{"compound": "zirconium nitride (Zr5N2)", "space_group": "C2/c, no. 15", "system": "(100) facet, Zr-terminated, with N beneath", "method": "r2SCAN meta-GGA", "surface energy [J/m²]": 2.13}